Calculated properties

monoclinic HfO2 (P21/c), As on Hf's site, net spin 1 μB at charge -4 and 0 μB at charge -5
functional: HSE
remark: it has rearranged away from the named sites; one charge is never the lowest (negative U); such energies were too low in their lab check
vertical luminescence energy for conduction-band electron capture, initial defect charge -4: 0.26 eV
Franck-Condon photoionization energy for electron release from charge -5: 1.99 eV